Q: What does PBEsol give for interstitial S at the 1/2⟨110⟩ edge dislocation in Cu in Fm-3m (Burgers vector 1/2⟨110⟩, line along ⟨112⟩, glide plane (111), one defect per 8.7 Å of line)?
A: The distance between S and its closest neighboring atom in the bulk is 2.07 Å and the q_Löwdin(S), bulk is -0.62 e.

Q: What does ωB97M-V//r2SCAN+rVV10 give for the reaction N-H* + Ti(OiPr)4 → N-Ti(OiPr)3* + iPrOH (first ligand exchange) on β-Si$_3$N$_4$(0001) substrate with reactive-site densities of 6.0 NH$_2$/nm² and 6.0 NH/nm² (1.50 nm² supercell) (remark: r2SCAN+rVV10 missed its lab check on barriers)?
A: The energy barrier measured from the adsorbed state is 0.86 eV, the TS energy vs. separated reactants is -0.29 eV, the ΔE‡_rev (adsorbed products) is 0.36 eV and the overall energy barrier including desorption (largest rise from any state to a later one) is 1.10 eV.

Q: What does r2SCAN give for a Ga atom (bonded to 5 O; to 4 O without the defect; 3.56 Å from the defect) at an O vacancy (charge +2; the missing O was bonded to 3 Ga; nearest metals Ga at 1.9 Å, Ga at 2.1 Å, Ga at 2.3 Å, Ga at 3.0 Å and Ga at 3.1 Å) in Ga$_2$O$_3$ with an amorphous structure (remark: such values missed their lab check; a learned potential made the glass; includes a lasting rearrangement of the glass)?
A: The C_Q(⁷¹Ga) is 16.5 MHz and the electric field gradient asymmetry parameter is 0.72.

Q: What does transition-state theory on r2SCAN+rVV10 give for the reaction C4H10O3P* + H2O → BuPO3H2 + OH* at a full inhibitor layer of butylphosphonic acid (bound by BuPO3H2 → PC4H10O3* + ½ H2; 5.7 per nm²) on pristine Ru(0001) (1.57 nm² surface unit cell, gas-phase pressure of 10 Pa) (remark: this method missed its lab check on layers' densities and losses; a higher saddle may lie on the way; a lower path may exist; includes a rearrangement of the surface; other bonds change too)?
A: The lg(r$_{net}$ / s⁻¹) per site, competing pathways excluded, T = 150 °C is -13.1, the lg(r$_{net}$ / s⁻¹) per site, competing pathways excluded, T = 250 °C is -10.6, the lg(r$_{net}$ / s⁻¹) per site, competing pathways excluded, T = 350 °C is -8.9 and the lg(r$_{net}$ / s⁻¹) per site, competing pathways excluded, T = 450 °C is -7.6.

Task: estimate the r2SCAN with spin–orbit coupling + Boltzmann transport with a constant relaxation time result for Nb3Te in Pm-3n (r2SCAN structure) (remark: the same calculation in r2SCAN missed its lab check on Hall coefficients for a constant mean free path).
Answer: ordinary low-field Hall coefficient R$_H$ at 295 K (negative for electrons) -3.53 ×10⁻¹⁰ m³/C

Task: estimate the HSE06 ΔSCF on r2SCAN geometries result for a complex of an arsenic-site vacancy and a hydrogen interstitial in CuAu-I ordered InGaAs$_2$ in P$\bar{4}$m2 (In and Ga in alternate (001) planes (the real alloy is mostly random), charge 0, atom: As with 2 Ga at 2.41 to 2.49 Å and 2 In at 2.65 to 2.66 Å, 4.0 Å from the defect) (remark: such values missed their lab check; one k-point can split like atoms by about 0.3 eV).
Answer: E$_B$(As 3d) − E$_B$(As 3d, perfect crystal) 0.23 eV

Task: estimate the LC-ωPBE-D3(BJ)/SMD//B3LYP-D4 result for the breaking of the Ge-O bond in a cluster model of GeO$_2$, GeCl$_3$-OGeH$_3$, on reaction with HF$_2$⁻ in the aqueous phase (3 extra explicit H2O, [etchant] = 1 M, associative pathway) (remark: this method missed its lab check; rough, as its top isn't a saddle).
Answer: Δ‡G at 25 °C (greatest increase from the reactants or any preceding local minimum) 40.5 kJ mol⁻¹ and common logarithm of the transition-state theory (TST) rate per bond per second in 1 molar etchant at 25 °C 5.7

Task: estimate the LAK on r2SCAN geometries result for a Zn atom (bonded to 4 O; to 5 O without the defect; 2.21 Å from the defect) at an O vacancy (charge +2; the missing O was bonded to 1 In and 3 Zn; nearest metals Zn at 2.2 Å, Zn at 2.6 Å, In at 2.7 Å, Zn at 2.7 Å and Zn at 3.3 Å) in amorphous indium gallium zinc oxide with an atomic ratio of In:Ga:Zn = 3:1:1 (remark: such values missed their lab check; a learned potential made the glass).
Answer: ⁶⁷Zn quadrupole coupling C_Q (eQV_zz/h) 32.2 MHz

Q: What does HSE06-D3(BJ)//r2SCAN+rVV10 give for the reaction O-[C4H12NSi]* + Hf(NEtMe)4 → O-Hf(NEtMe)3* + [C4H12NSi]NEtMe (Hf(NEtMe)4 = tetrakis(ethylmethylamido)hafnium) at a full inhibitor layer of bis(dimethylamino)dimethylsilane (bound by SiMe2(NMe2)2 + H* → SiC4H12N* + C2H7N; 2.1 per nm²) on amorphous SiO$_2$ with 4.1 OH/nm² (surface cell area 1.45 nm²) (remark: not checked against measurements; an unconfirmed saddle; one patch of a glass that a learned potential made; the slab has a lower form)?
A: The apparent activation energy relative to the separated reactants is 1.65 eV and the reaction barrier from the adsorbed state is 2.51 eV.

Task: estimate the HSE06 on r2SCAN geometries result for a Zn atom (bonded to 4 O; 3.59 Å from the defect) at interstitial H (charge +1; as a hydroxyl; nearest metals Zn at 2.3 Å, In at 2.6 Å, Ga at 2.6 Å, Zn at 2.7 Å and In at 3.0 Å) in amorphous InGaZnO4 (cooled at 270 K/ps) (remark: such values missed their lab check; a learned potential made the glass).
Answer: ⁶⁷Zn quadrupole coupling C_Q (eQV_zz/h) 17.3 MHz

Task: estimate the r2SCAN result for a Zn atom (neighbours O at 1.89, 1.90, 1.97 and 2.08 Å; nearest metal Ga at 2.80 Å; 2.67 Å from the defect) at interstitial H (charge 0; as H on metal; nearest metals Zn at 1.9 Å, Zn at 2.5 Å, Ga at 2.5 Å, Zn at 2.7 Å and Ga at 3.0 Å) in amorphous indium gallium zinc oxide with an atomic ratio of In:Ga:Zn = 1:3:2 (remark: a learned potential made the glass; the structure isn't a minimum in HSE06; this form is never the stable one in HSE06).
Answer: s-like net spin within the atom's PAW radius -0.002 electrons, p-electron spin moment of the atom within its PAW sphere -0.001 electrons and on-site d spin population (PAW sphere) 0.004 electrons

Q: What does optB88-vdW//rev-vdW-DF2 give for the reaction Al(acac)Cl2* → AlCl2* + acac* on Al/Ir-terminated IrAl(110) (acac: acetylacetonate) (remark: the same calculation in rev-vdW-DF2 missed its lab check)?
A: The energy barrier for the surface reaction from the adsorbed initial state is 1.01 eV and the TS energy vs. gas-phase reactant is -0.78 eV.

Q: What does ωB97M-V//ωB97X-D3(BJ) give for gaseous ZnMe2(NH3) (name: amminedimethylzinc)?
A: The C 2p contribution to the hole orbital after ionisation without geometry relaxation is 86 %, the C 2s contribution to the hole orbital after ionisation without geometry relaxation is 7 %, the hole-orbital weight outside the occupied free-atom shells (vertical ionization) is 4 % and the root-mean-square orbital radius r$_{rms}$ of the electron removed by vertical ionization is 2.0 Å.

Q: What does scalar-relativistic r2SCAN give for an isolated pair of neutral C and Os atoms (lowest electronic state found, spin-unrestricted)?
A: The ⟨S²⟩(R = 0.5 Å) is 0.00, the ⟨S²⟩(R = 0.6 Å) is 0.00, the ⟨S²⟩(R = 0.7 Å) is 0.21, the ⟨S²⟩(R = 0.8 Å) is 0.58, the ⟨S²⟩(R = 0.9 Å) is 0.00 and the ⟨S²⟩(R = 1 Å) is 0.00.

Q: What does transition-state theory on r2SCAN+rVV10 give for (cyclopentadienyl)tris(dimethylamido)hafnium adsorbed on amorphous TiO$_2$ with 4.1 OH/nm² (1.46 nm² surface unit cell, gas-phase pressure of 10 Pa) (remark: not checked against measurements; one patch of a glass that a learned potential made; the adsorbed molecule has a nearly broken bond)?
A: The log10(θ) at adsorption-desorption equilibrium for the intact molecule, 250 °C, reactions ignored is -1.5.

Q: What does r2SCAN with HSE06 band edges + a polaron self-interaction correction give for Y on Si's site in Si2ON2 in Cmc21 (remark: less sure for a partly filled d or f shell; the host's gap may be too narrow; the carriers probably lie mostly on the host's atoms; this method missed its lab check)?
A: The charge-state transition level (0/-) referenced to the VBM is 1.63 eV and the charge-state transition level (0/-) under the CBM is 4.98 eV.